Calculated properties

Compound & Case & Method & Remark & Coverage-induced shift of the transition-state energy from its clean-surface value, both relative to the gas phase [eV] \\
\hline
loss of one H atom from adsorbed CH$_3$CH(CH$_3$)OH to the Mo(110) surface, leaving CH$_3$CH(CH$_3$)O* and H*, at a C$_6$H$_6$ precoverage of 1.7 per nm² & supercell area of 1.75 nm² & RPBE//rev-vdW-DF2 & the clean surface's cell may differ in width & 0.33 \\
Ru(acac)3* → Ru(acac)2* + acac* on Zn-precovered Ru(0001) (15.7 Zn/nm²) & 1.59 nm² cell, acac: acetylacetonate & RPBE//rev-vdW-DF2 & DFT didn't follow the whole path; it binds differently on the clean surface; the clean surface's value is doubtful & 1.58 \\
reaction Si$_2$H$_6$* → SiH$_3$SiH$_2$* + H* on Si-terminated tetragonal MoSi$_2$(112) precovered with 4.0 PF$_3$ per nm² & supercell area of 1.24 nm² & optB88-vdW//rev-vdW-DF2 & the same calculation in rev-vdW-DF2 missed its lab check on clean surfaces' barriers; the layer has a lower arrangement that the search missed; the surface itself rearranges; counts from the reactant's rearranged layer; the top may be too high, as its layer is in a higher form than the reactant's; the search may have missed a lower arrangement of the layer; it binds differently on the clean surface & -0.11 \\
the reaction Rh(EtCp)(cod)* → Rh(cyclo[C(CHCH3)CHCHCHCH])(cod)* + H* on Rh(111) precovered with 5.7 NH per nm² & 1.57 nm² cell, cod: 1,5-cyclooctadiene & rev-vdW-DF2 & this method missed its lab check on clean surfaces' barriers; it binds differently on the clean surface & 1.43 \\
Ir(acac)(CO)$_2$* → Ir(CH$_3$C(O)CC(CH$_3$)O)(CO)$_2$* + H* on Ir(111) with a NH precoverage of 5.6 per nm² & 1.61 nm² cell, acac: acetylacetonate & RPBE//rev-vdW-DF2 & the layer has a lower arrangement that the search missed; the barrier may be far too high, as the path may not begin at the reactant's lowest pose; the layer rearranges into a higher form than its reference, and a lower one may exist; the search may have missed a lower arrangement of the layer; it binds differently on the clean surface & 1.21 \\